Calculations on V3CoBe3B2 [#189] with r2SCAN meta-GGA yield a bulk modulus of 224 GPa.
Calculations on Y3AlB [#221] with r2SCAN meta-GGA yield a bulk modulus of 62 GPa.
Calculations on Ag3Cd3Ga11Te20 [#146] with r2SCAN+rVV10 yield a bulk modulus of 24 GPa.
Calculations on Sb2O2ClF [#7] with r2SCAN+rVV10 yield a bulk modulus of 26 GPa.
Calculations on Cs2LiRh2ZnAs2Se2 [#115] with r2SCAN meta-GGA yield a bulk modulus of 41 GPa.
Calculations on Tc6GeSi [P4/mmm] with DFT (PBEsol) yield a bulk modulus of 291 GPa.
Calculations on Ba3LaAgMn2O9 [#150] with r2SCAN meta-GGA yield a bulk modulus of 109 GPa.
With DFT (PBEsol), we obtain for HfTi2Nb3 [#12] a bulk modulus of 136 GPa.
Calculations on Mg5Sc2O8 [I4/mmm] with r2SCAN meta-GGA yield a bulk modulus of 166 GPa.
Calculations on Ta [#229] with r2SCAN meta-GGA yield a bulk modulus of 203 GPa. Experimentally, Ta (Im-3m) has a bulk modulus of 196.3 GPa.
With r2SCAN meta-GGA, we obtain for CaWN2 [#160] a bulk modulus of 244 GPa.
With r2SCAN meta-GGA, we obtain for Cu37Ga9Si6 [#143] a bulk modulus of 143 GPa.
With r2SCAN meta-GGA, we obtain for ScCu3Ga2 [#194] a bulk modulus of 118 GPa.
With r2SCAN meta-GGA, we obtain for W3Al [#225] a bulk modulus of 259 GPa.
Calculations on cubic antiperovskite Mg3SbN with r2SCAN meta-GGA yield a bulk modulus of 86 GPa.
With r2SCAN meta-GGA, we obtain for YRh4B4 [#86] a bulk modulus of 224 GPa.
Calculations on ordered Hg0.5Cd0.5S2 [#14] with r2SCAN+rVV10 yield a bulk modulus of 67 GPa.
With r2SCAN meta-GGA, we obtain for Sc3HgO [#221] a bulk modulus of 116 GPa.
With r2SCAN+rVV10, we obtain for NaAgGa2Te4 [#121] a bulk modulus of 38 GPa.
With r2SCAN meta-GGA, we obtain for Bi4O4TeCl2 [#139] a bulk modulus of 59 GPa.
With r2SCAN meta-GGA, we obtain for ZnSe [#136] a bulk modulus of 58 GPa. As measured, ZnSe (zincblende, F-43m) has a bulk modulus of 64.7 GPa (low-temperature limit).
With r2SCAN meta-GGA, we obtain for MgAg2SiPo4 [I-4] a bulk modulus of 37 GPa.
With r2SCAN+U, we obtain for TaV3O6 [#146] a bulk modulus of 187 GPa.
Calculations on BaIr2Be2 [#139] with DFT (PBEsol) yield a bulk modulus of 77 GPa.